Calculated properties

formula & symmetry & method & result \\
\hline
CaCrF5 & No. 14 & r2SCAN+U & mean Bader charge on calcium atoms 1.71 e; mean Bader charge on chromium atoms 2.08 e; mean Bader charge on fluorine atoms -0.76 e \\
SrLaAgSe2S & No. 63 & r2SCAN+rVV10 & mean Bader charge on silver atoms 0.15 e; mean Bader charge on strontium atoms 1.55 e; mean Bader charge on lanthanum atoms 1.83 e; mean Bader charge on selenium atoms -1.17 e; mean Bader charge on sulfur atoms -1.20 e \\
Y4CCl6 & No. 55 & r2SCAN+rVV10 & mean Bader charge on yttrium atoms 1.82 e; mean Bader charge on carbon atoms -2.51 e; mean Bader charge on chlorine atoms -0.80 e \\
Sr(H2PO4)2 & No. 1 & r2SCAN+rVV10 & mean Bader charge on strontium atoms 1.71 e; mean Bader charge on hydrogen atoms 0.67 e; mean Bader charge on phosphorus atoms 3.87 e; mean Bader charge on oxygen atoms -1.51 e \\
Mg2Rh2In & Immm & r2SCAN meta-GGA & mean Bader charge on magnesium atoms 1.56 e; mean Bader charge on rhodium atoms -1.64 e; mean Bader charge on indium atoms 0.15 e \\
Mg5Pt6Sn & No. 65 & r2SCAN meta-GGA & mean Bader charge on magnesium atoms 1.63 e; mean Bader charge on platinum atoms -1.48 e; mean Bader charge on tin atoms 0.78 e \\
Cs3SrCu2(SCN)7 & No. 121 & r2SCAN meta-GGA & mean Bader charge on cesium atoms 0.89 e; mean Bader charge on strontium atoms 1.71 e; mean Bader charge on copper atoms 0.55 e; mean Bader charge on carbon atoms 0.54 e; mean Bader charge on nitrogen atoms -1.40 e; mean Bader charge on sulfur atoms 0.08 e \\
Li15Si4 & I-43d & r2SCAN meta-GGA & mean Bader charge on lithium atoms 0.84 e; mean Bader charge on silicon atoms -3.16 e \\